{"formula": "C14 Laves phase Fe2Nb", "sg": "P63/mmc, #194", "case": "[0001]–[1-100] shear strain: +2.25%", "xc": "GGA-PBE", "magnetic moment [μB/atom]": 0.74}
{"formula": "GaB3As2Sb2", "sg": "P3m1", "case": "+0.8% uniaxial strain along [0001]", "xc": "GGA-PBEsol", "atomic volume [Å^3/atom]": 18.0}
{"formula": "ordered MoSe0.5Te1.5", "sg": "P3m1, #156", "case": "external pressure of 4 GPa", "xc": "rev-vdW-DF2", "lattice parameter a [Å]": 3.419, "c-axis lattice parameter [Å]": 13.22, "density [g/cm³]": 8.109, "mean nearest-neighbour distance [Å]": 2.652, "shortest bond length from Te to its first coordination sphere [Å]": 2.700, "maximum distance from Te to its first-shell neighbors [Å]": 2.712}
{"formula": "delta2-MoN", "case": "+3% strain applied along the [1-100] axis", "xc": "r²SCAN", "calculated band-gap energy [eV]": 0.00, "measured": "unstrained MoN (phase not stated): band gap = 0 eV (a metal, no gap)"}
{"formula": "Sc2GaAlO6", "sg": "R3", "xc": "SevenNet-0 (machine-learned potential)", "bulk elastic modulus [GPa]": 178}
{"formula": "CoFe2VO6", "sg": "P-1", "xc": "PBE+U", "lattice parameter a [Å]": 5.145, "lattice parameter b [Å]": 5.229, "c-axis lattice parameter [Å]": 7.599}
{"formula": "AlAuTe2", "sg": "I4/mcm, #140", "xc": "PET-MAD-S 1.6 (machine-learned potential)", "highest zone-center phonon frequency of the computed cell [cm⁻¹]": 354.3}
{"formula": "Hf2LuKSe6", "sg": "Amm2, #38", "xc": "PET-OMat-S (machine-learned potential)", "ΔH_f [eV atom⁻¹]": -1.22}
{"formula": "GaInMn6C2", "sg": "P4/mmm, #123", "xc": "GGA-PBEsol", "magnetic moment [μB/atom]": 0.96}
{"formula": "wurtzite GaAs", "sg": "P63mc, #186", "case": "+0.75% (0001) biaxial strain", "xc": "Tersoff (force field)", "energy relative to the unstrained structure [meV/atom]": 1.068, "mean in-plane stress σ_∥ (positive = tensile) [GPa]": 1.004}
{"formula": "ScLa3N", "sg": "Pm-3m, #221", "xc": "r²SCAN", "mean density of states in a window of roughly ±0.2 eV centred on E_F [states/eV per atom]": 0.994}
{"formula": "GeS", "case": "2D slab, under an in-plane biaxial strain of -0.5%", "xc": "PBEsol+D3(BJ)", "remark": "doubtful: it relaxed to a cell whose proportions differ from the given one's by over 8%", "energy relative to the unstrained structure [meV/atom]": 0.588, "avg. in-plane σ_2D (tension > 0) [N/m]": -0.442}
{"formula": "ZrS2", "sg": "Fm-3m, #225", "xc": "SCAN", "remark": "doubtful: it includes the strain energy of another functional's geometry", "ΔH_f [eV atom⁻¹]": -1.52, "measured": "ZrS2 (P-3m1): formation enthalpy = -135.3 kcal/mol (298 K)"}
{"formula": "NbTa3N4O4", "sg": "Cm, #8", "case": "-1% (100) biaxial strain", "xc": "GGA-PBEsol", "electron effective mass [mₑ]": 0.85}
{"formula": "Ga3LuO6", "sg": "Cm, #8", "xc": "r²SCAN", "electron effective mass [mₑ]": 0.31}
{"formula": "NaBiTe2", "sg": "R-3m", "xc": "SevenNet-0 (machine-learned potential)", "atomic volume [Å^3/atom]": 33.5}
{"formula": "WSeTe", "sg": "P63mc, #186", "xc": "optB88-vdW", "atomic volume [Å^3/atom]": 24.2}
{"formula": "Al8AsP3Sb4", "sg": "R3m", "case": "at 4.5 GPa", "xc": "GGA-PBEsol", "volumetric strain [%]": -5.962}
{"formula": "Pt", "sg": "Fm-3m", "case": "-1.5% biaxial strain in the (001) plane", "xc": "GGA-PBE", "mean density of states in a window of roughly ±0.2 eV centred on E_F [states/eV per atom]": 1.857, "mean Fermi speed [10⁵ m/s]": 4.028, "energy relative to the unstrained structure [meV/atom]": 4.173, "mean in-plane stress σ_∥ (positive = tensile) [GPa]": -3.390}
{"formula": "Al3FeLa2", "sg": "R-3m, #166", "xc": "DFT-LDA", "mean density of states in a window of roughly ±0.2 eV centred on E_F [states/eV per atom]": 0.962, "spin polarisation of the electronic states near the Fermi level [%]": -35.16, "largest local spin magnetic moment μ_spin [Bohr magnetons]": 2.153}
{"formula": "HgAg2Ni", "sg": "C2/m, #12", "xc": "MACE-MPA-0 (machine-learned potential)", "min. optical phonon freq. at Γ (imag. as negative) [cm⁻¹]": 24.66}
{"formula": "SnO2", "sg": "C2, #5", "case": "+2% (001) biaxial strain", "xc": "PET-OMAD-S (machine-learned potential)", "energy relative to the unstrained structure [meV/atom]": 1.927, "mean in-plane stress σ_∥ (positive = tensile) [GPa]": 0.593}
{"formula": "Hg3STe2", "sg": "P3m1", "case": "+0.75% uniaxial strain along [0001]", "xc": "GGA-PBEsol", "remark": "without LO-TO splitting", "highest optical phonon frequency at Γ [cm⁻¹]": 231}
{"formula": "W2TaN3", "sg": "P-6m2", "xc": "r²SCAN", "atomic volume [Å^3/atom]": 10.4}